AgGaSe₂O₆ [Pnma, orthorhombic] by r²SCAN → electric field gradient (EFG) Vzz at silver nuclei 3.95 ×10²¹ V/m², Ag quadrupolar asymmetry parameter ηQ 0.14, electric field gradient (EFG) Vzz at gallium nuclei -2.94 ×10²¹ V/m², Ga quadrupolar asymmetry parameter ηQ 0.14, magnitude of the Ga quadrupole coupling constant 12.2 MHz, position of the highest-frequency peak in the gallium NQR spectrum 6.09 MHz
Y3ZnTe [C2/m] by r²SCAN+rVV10 → bulk modulus B 61 GPa
ZnRh₅ [C2/m, monoclinic] by r²SCAN → elastic stiffness C44 101 GPa, elastic stiffness C55 106 GPa, elastic stiffness C66 128 GPa, elastic stiffness C15 26.9 GPa, elastic stiffness C25 -25.3 GPa, elastic stiffness C35 -1.4 GPa
Ti₄GaC₂Bi [P-6m2, hexagonal] by r²SCAN → electric field gradient (EFG) Vzz at gallium nuclei -16.8 ×10²¹ V/m², Ga quadrupolar asymmetry parameter ηQ 0.00, magnitude of the Ga quadrupole coupling constant 69.6 MHz, position of the highest-frequency peak in the gallium NQR spectrum 34.8 MHz, electric field gradient (EFG) Vzz at carbon nuclei 0.22 ×10²¹ V/m², C quadrupolar asymmetry parameter ηQ 0.00